Calculations on rhombohedral CuGaF4 (space group R-3m) with PBE yield a maximum spin magnetic moment on a single atom of 0.107 Bohr magnetons.
With PET-OMat-S (machine-learned potential), we obtain for cubic Ni2VSb (space group Fm-3m) a formation energy of -0.04 eV/atom.
With r2SCAN, we obtain for orthorhombic SrCaSn2O6 (space group Imm2) an average volume per atom of 13.0 Å3/atom.
With PBEsol, we obtain for orthorhombic IrAl (space group Pnma) a near-Fermi-level density of states (DOS, window half-width ≈ 0.2 eV) of 0.458 states/eV per atom.